Computed values

At the r2SCAN level, a neutral missing calcium atom (site 1 of 2) in CaZnGe in P-6m2 (36-atom cell) (remark: doubtful: the average over energy may be far from the value at the Fermi level itself, and can even change the other way) shows an average DOS within approximately ±0.4 eV of the Fermi level of 0.274 states/eV per atom.